Within PBE+D4, Mg3ZnO4 in Pm-3m (at 15 GPa) is found to have a V/N of 9 A^3/atom. Within r2SCAN, ZrTiNb2N4 in R3m (+2% biaxial strain in the (0001) plane, other dimensions held) is found to have a density of states N(E) averaged over approximately EF ± 0.2 eV of 0.403 states/eV per atom, an E_strained − E_unstrained of 16.36 meV/atom and a mean in-plane stress (negative in compression) of 12.03 GPa. trigonal magnesium tin nitride in #156 was studied in PBE, where its density equals 4.916 g/cm^3, its ⟨dNN⟩ equals 2.065 Å, its cell length a equals 3.453 Å, its cell length c equals 5.596 Å and its average distance from the Mg site to its 4 nearest neighbors equals 2.100 Å. Within PBE, cubic Co2Pd3Zn8 intermetallic in #217 is found to have a V/N of 14 A^3/atom. monoclinic Ir2Ni2SiGe3 in #6 (biaxially strained by +1% in the (001) plane) was studied in PBEsol, where its computed bandgap equals 0.0 eV. Within PBEsol, rhombohedral GaAlAsSb in #160 (uniaxial [0001] strain of +2%, laterally clamped) is found to have a ⟨dNN⟩ of 2.527 Å, a minimum distance from Sb to its nearest neighbors of 2.606 Å and a maximum first-shell bond length around antimony of 2.707 Å. Within PBEsol, cinnabar-type mercuric selenide is found to have an electron band mass of 1.14 mₑ. Experiment gives HgSe (F-43m) an electron mass of 0.03 m_e (density-of-states). Within PET-OMAD-S (machine-learned potential), LuBr2 in Fm-3m is found to have a V/N of 26 A^3/atom.